{"formula": "LaCuGaAl2", "sg": "Imm2", "xc": "r2SCAN", "intrinsic resistivity at 300 K [μΩ·cm]": 17.2}
{"formula": "LaPd4In2", "sg": "I4/mmm", "xc": "r2SCAN", "intrinsic resistivity at 300 K [μΩ·cm]": 15.8}
{"formula": "hafnium sulfide HfS", "sg": "P63/mmc", "case": "same cell size and shape as TiS", "xc": "r2SCAN", "intrinsic resistivity at 300 K [μΩ·cm]": 26.7}
{"formula": "tantalum tungsten molybdenum phosphide TaWMoP3", "sg": "R3", "xc": "r2SCAN", "intrinsic resistivity at 300 K [μΩ·cm]": 16.5}
{"formula": "intermetallic Ag3Sn", "sg": "Pmm2", "xc": "r2SCAN", "remark": "doubtful", "intrinsic resistivity at 300 K [μΩ·cm]": 10.0, "experimental value": "Ag3Sn (Cu3Ti type (oP8), Pmmn): resistivity 12.5 μΩ cm"}
{"formula": "CaF2-type CoSi2", "case": "(110) in-plane biaxial strain of +3%, no out-of-plane cell relaxation", "xc": "r2SCAN", "intrinsic resistivity at 300 K [μΩ·cm]": 11.5, "experimental value": "unstrained CoSi2 (fluorite, Fm-3m): resistivity 15 μΩ cm (298 K, approximate)"}
{"formula": "Zn7Rh2", "sg": "P-31m", "xc": "r2SCAN", "intrinsic resistivity at 300 K [μΩ·cm]": 24.5}
{"formula": "SrRh2SiAs", "sg": "I4mm", "xc": "r2SCAN", "intrinsic resistivity at 300 K [μΩ·cm]": 49.5}